First-principles data

O_i defect in amorphous In-Zn oxide, cation ratio In:Zn = 1:3, averaged over sites / HSE06 hybrid DFT (remark: a learned potential made the glass; not checked against measurements; it may sooner change its charge at most sites; a lower hop is often missed) / lowest single-hop barrier (charge 0, the O-O bond passes to another pair of O): 1.46 eV
F on O's site in amorphous InGaZnO4 (cooled at 270 K/ps), mean over sites / HSE06 (relaxed in HSE06) (remark: a learned potential made the glass; not checked against measurements; a lower hop is often missed; one hop doesn't show how mobile it is) / minimum migration barrier for a single F hop in the +1 charge state: 1.32 eV